First-principles data

Q: What does r2SCAN on HSE06 geometries give for a Mg–H defect pair (Mg$_{\mathrm{Hf}}$–H$_{\mathrm{i}}$) in ferroelectric orthorhombic hafnium oxide (charge 0, spin 1/2, about C1 symmetry, nucleus: O with 2 Hf at 2.00 to 2.09 Å and 1 Mg at 2.13 Å, 2.64 Å from the atom with the most spin) (remark: this charge is never the stable one; the electron may be partly the host's own; in a test radical the isotropic part was over 25% off the all-electron value)?
A: The ¹⁷O isotropic hyperfine coupling constant is -13.3 MHz and the anisotropic part b of the ¹⁷O hyperfine interaction (A∥ = a$_{iso}$ + 2b) is -12.5 MHz.

Q: What does DD-PBE0 on HSE06 geometries give for Sc on Zr's site in monoclinic ZrO2 (P21/c) (charge 0, spin 1/2, about C1 symmetry, nucleus: O with 3 Zr at 2.04 to 2.18 Å, 2.82 Å from the atom with the most spin) (remark: a lower, rearranged state exists)?
A: The ¹⁷O isotropic hyperfine coupling constant is -6.48 MHz, the anisotropic part b of the ¹⁷O hyperfine interaction (A∥ = a$_{iso}$ + 2b) is -8.05 MHz, the e²qQ/h for ¹⁷O is -1.15 MHz and the net spin within the atom's Voronoi cell is 0.046 electrons.

Q: What does DD-PBE0 on HSE06 geometries give for a La–Y defect pair (La$_{\mathrm{Zr}}$–Y$_{\mathrm{Zr}}$) in HZO (Pc) (polar orthorhombic phase, Hf and Zr in alternate (001) planes, charge -1, spin 1/2, about C1 symmetry, nucleus: O with 1 O at 2.12 Å, 2 Hf at 2.18 to 2.26 Å, 1 Zr at 2.21 Å and 1 Y at 2.38 Å, 2.12 Å from the atom with the most spin) (remark: this charge is never the stable one)?
A: The ¹⁷O isotropic hyperfine coupling constant is -67.7 MHz, the anisotropic part b of the ¹⁷O hyperfine interaction (A∥ = a$_{iso}$ + 2b) is -61.2 MHz, the e²qQ/h for ¹⁷O is -6.20 MHz and the net spin within the atom's Voronoi cell is 0.376 electrons.

Task: estimate the DD-PBE0 on HSE06 geometries result for a Si–Si defect pair (Si$_{\mathrm{Al}}$–Si$_{\mathrm{Al}}$) in theta-alumina (C2/m) (charge +1, spin 1/2, on the Al site with 4 O at a mean 1.77 Å and the Al site with 4 O at a mean 1.77 Å, about Cs symmetry, nucleus: O with 1 Si at 1.67 Å and 2 Al at 1.92 Å, 1.67 Å from the atom with the most spin, mean of 2 alike) (remark: this charge is never the stable one).
Answer: ¹⁷O isotropic hyperfine coupling constant -70.1 MHz, anisotropic part b of the ¹⁷O hyperfine interaction (A∥ = a$_{iso}$ + 2b) -7.33 MHz and net spin within the atom's Voronoi cell 0.057 electrons

Task: estimate the HSE06 result for a Mg–Mg defect pair (Mg$_{\mathrm{Si}}$–Mg$_{\mathrm{Si}}$) in alpha-quartz silica (charge -1, spin 1/2, about C1 symmetry, nucleus: O with 1 Si at 1.56 Å and 1 Mg at 1.88 Å, 2.49 Å from the atom with the most spin).
Answer: ¹⁷O isotropic hyperfine coupling constant -14.1 MHz, anisotropic part b of the ¹⁷O hyperfine interaction (A∥ = a$_{iso}$ + 2b) -6.02 MHz, e²qQ/h for ¹⁷O -2.24 MHz, asymmetry parameter η 0.20, net spin within the atom's Voronoi cell 0.034 electrons and PAW-sphere s spin population of the atom 0.002 electrons

Q: What does DD-PBE0 on HSE06 geometries give for a Ti–vacancy defect pair (Ti$_{\mathrm{Mg}}$–V$_{\mathrm{O}}$) in magnesium oxide (charge -1, spin 3/2, about C4v symmetry, nucleus: O with 5 Mg at 2.01 to 2.12 Å and 1 Ti at 2.24 Å, 2.24 Å from the atom with the most spin, mean of 4 alike)?
A: The ¹⁷O isotropic hyperfine coupling constant is -1.75 MHz, the anisotropic part b of the ¹⁷O hyperfine interaction (A∥ = a$_{iso}$ + 2b) is 1.26 MHz, the e²qQ/h for ¹⁷O is 0.24 MHz and the net spin within the atom's Voronoi cell is 0.067 electrons.